Calculated properties

[vdW-DF3-opt2] ordered AgI₀.₇₅Cl₀.₂₅ in Pm3̄m: Voigt–Reuss–Hill shear modulus = 12.32 GPa, Young's modulus (Voigt–Reuss–Hill average) = 33.76 GPa, highest Gamma-point phonon wavenumber of the calculated cell = 119.4 1/cm, Voigt-Reuss-Hill Poisson ratio ν_VRH = 0.371, aggregate compressional wave velocity VP = 3.002 km s⁻¹, isotropic aggregate VS = 1.360 km s⁻¹
[PET-MAD-S 1.6 (machine-learned potential)] CdSb₂ in P3̄m1: Voigt–Reuss–Hill shear modulus = 19.29 GPa, Young's modulus (Voigt–Reuss–Hill average) = 50.25 GPa, C11 = 74.96 GPa, C12 = 24.56 GPa, C13 = 32.72 GPa, C33 = 54.05 GPa